Calculated properties

compound  symmetry  system  method  remark  valence band maximum below the vacuum level [eV]
aluminium sulfide (Al$_{2}$S$_{3}$)  C2/m  (100) face, slab thickness = 14.9 Å  LAK  -  6.59
HgCuSI (010)  Pna2$_{1}$  slab thickness = 8.3 Å  HSEsol  -  6.05
BiZnSrH (11-20)  P3m1  slab thickness = 13.5 Å  r2SCAN+D4  -  4.38
NiBa$_{2}$F$_{6}$  -  film, in (0001) orientation,, thickness ≈ 9 Å, indices referred to the ordered cell, Ca substituted for the outermost Ba  HISS  -  8.69
Hg$_{2}$CdSe$_{2}$Te (110)  Cmc2$_{1}$  slab thickness = 13.2 Å  sX-LDA  -  5.95
ilmenite-type zinc metastannate (0001)  R-3  slab thickness = 14.0 Å  LDA  -  7.21
ReLa$_{2}$LiO$_{6}$ (010)  P2$_{1}$/c  slab thickness = 8.5 Å  PBEsol  -  4.26
Cd$_{4}$AsSe$_{2}$I (100)  I-42m  slab thickness = 9.3 Å  r2SCAN  -  5.29
lanthanum scandate (LaScO$_{3}$)  P-6m2  (11-20) face, slab thickness = 8.9 Å  r2SCAN  -  4.85
CsPSSe$_{2}$ (110)  Immm  slab thickness = 5.7 Å  HSE06  -  5.59
Cs$_{4}$TeHI (100)  I4mm  slab thickness = 11.3 Å  PBEsol  -  2.74
TlCaBr$_{3}$  -  Ca-site Na (Na$_{\mathrm{Ca}}$) in a sheet, substituted fraction x = 1/6  r2SCAN  doubtful  6.39
NaGeP (11-20)  P6$_{3}$mc  slab thickness = 9.0 Å  HSE06  -  4.00
MgCaS$_{2}$ (001)  Cmcm  slab thickness = 13.7 Å  PBEsol  -  5.12
KNaTl2O2  Cm  (010) surface, 5.3 Å film  HSE06  -  3.66
BiAsS3  Pnma  (010) surface, 3.8 Å film  HISS  -  6.41
InCsBr$_{3}$ (010)  P-1  slab thickness = 15.0 Å  r2SCAN  -  6.00
InTl$_{4}$Br$_{5}$ (100)  I4/m  slab thickness = 15.5 Å  r2SCAN  -  5.29
Ga2SeS  P-3m1  sheet, 2 layers  r2SCAN+D3(BJ)  -  6.02
Cu2HgSiSeTe3  Cm  (010) surface, 12.8 Å film  PBEsol  doubtful: the cells may differ in a second way, such as a distortion that only some of them made, so their differences needn't come from the stated change  5.12
ZnSi$_{2}$O$_{5}$ (001)  Cmcm  slab thickness = 14.6 Å  mTASK  -  7.49
PbSn5Te6  C2/m  (010) surface, 13.4 Å film  SCAN+rVV10  -  4.64
Cd$_{2}$BeMgTe$_{4}$ (010)  Cm  slab thickness = 6.6 Å  r2SCAN  -  5.62
TiP$_{2}$S$_{6}$  R3  two-dimensional structure, 2L  EV93  -  6.15
yttrium disulfide (YS$_{2}$)  C2/m  (010) face, slab thickness = 6.4 Å  PBEsol  -  4.67
V$_{2}$BaF$_{12}$  P1  two-dimensional structure, 1 layer thick  rVV10  -  10.01
GaKPo$_{2}$ (101)  I4/mcm  slab thickness = 8.2 Å  optB88-vdW  -  4.41
InAgP$_{2}$Se$_{6}$  P-31c  two-dimensional structure, 1 layer thick  r2SCAN+D3(BJ)  -  5.60
ordered Sr$_{0.5}$Ca$_{0.5}$CuP (11-20)  P-3m1  slab thickness = 6.0 Å  N12  -  3.59
Li2BrI  I-42d  (110) surface, 4.3 Å film  PBEsol  doubtful: this method may have relaxed the cell to another structure than the given one  6.69
AgMgRbTe$_{2}$  -  film, in (100) orientation,, thickness ≈ 9 Å, S substituted for the outermost Te  GAM  -  3.73
zirconium fluoride (ZrF$_{4}$)  P2$_{1}$/c  (001) face, slab thickness = 7.7 Å  WC  -  9.78